Simulation summary

Compound & Symmetry & System & Functional & Effective mass of electrons [mₑ] \\
\hline
Ba3HfTi2O9 & Amm2 & -2.4% uniaxial strain along [001] & PBEsol & 1.51 \\
BGaPSb & R3m, #160 & - & PBEsol+D3(BJ) & 0.28 \\
CdMgS2 & R3m, #160 & +2% (0001) biaxial strain & RPBE & 0.19 \\
C2GeO6 & C222, #21 & - & r2SCAN & 0.69 \\